With PET-OMAD-S (machine-learned potential), we obtain for CdSiPSb [R3m] a formation energy from the elements of 0.22 eV atom⁻¹.
Calculations on 3R-CaGe2 [R-3m] with MACE-MPA-0 (machine-learned potential) yield a formation energy from the elements of -0.49 eV atom⁻¹.
With PBE+D3(BJ), we obtain for MgSnO2 [Pm] a formation energy from the elements of -1.88 eV atom⁻¹.
With DFT-r2SCAN, we obtain for defect chalcopyrite In2HgTe4 a formation energy from the elements of -0.41 eV atom⁻¹.
Calculations on NbTaO4 [P-42_1m] with MACE-MPA-0 (machine-learned potential) yield a formation energy from the elements of -2.70 eV atom⁻¹.
With DFT-PBE, we obtain for Sn3Nb5 [I4/mcm] a formation energy from the elements of -0.06 eV atom⁻¹.
Calculations on a 2D sheet of SnMo3Te8 with PBE+D3(BJ) yield a formation energy from the elements of -0.06 eV atom⁻¹.
With PET-MAD-S 1.6 (machine-learned potential), we obtain for Sn3C [P-3m1] a formation energy from the elements of 0.77 eV atom⁻¹.
Calculations on Ga2TeSe [P-3m1] with optB88-vdW yield a formation energy from the elements of -0.44 eV atom⁻¹.
Calculations on InGa3Sb3As [Amm2] with MACE-MPA-0 (machine-learned potential) yield a formation energy from the elements of -0.14 eV atom⁻¹.
With PBE+U, we obtain for NiK2Si2O6 [Fdd2] a formation energy from the elements of -2.59 eV atom⁻¹.
With RPBE, we obtain for 3C-SiC [F-43m] a formation energy from the elements of -0.27 eV atom⁻¹. Measurements on it find a formation enthalpy of -65.3 kJ/mol, or -0.338 eV/atom (β, cubic, 298 K).